Calculated properties

We ran RPBE//r2SCAN+rVV10 on the reaction O-MoCl4* + H2O → O-MoCl3(OH)* + HCl (co-reactant's ligand exchange; following O-H* + MoCl5 → O-MoCl4* + HCl; the grafted Mo is bonded to one O of the surface) on hydroxylated α-cristobalite SiO2(101) with 4.9 single silanols per nm² (1.63 nm² slab cell) (remark: r2SCAN+rVV10 missed its lab check on barriers; a lower path may exist) and found that its activation barrier (from the adsorbed state) is 0.86 eV, its transition-state energy (relative to the separated reactants) is 0.48 eV, its reverse barrier (from the adsorbed products) is 0.38 eV and its overall barrier (largest rise from any state to a later one, desorption included) is 0.86 eV. We ran rev-vdW-DF2//r2SCAN+rVV10 on the reaction EtOH → OEt* + H* (by O-H scission, opening one of the surface's Si-Si bonds; EtOH = ethanol) on Si(100)-(2×1), with one H on each dimer atom (1.18 nm² cell) (remark: r2SCAN+rVV10 missed its lab check on barriers) and found that its activation barrier (from the adsorbed state) is 1.07 eV and its transition-state energy (relative to the separated reactants) is 0.77 eV.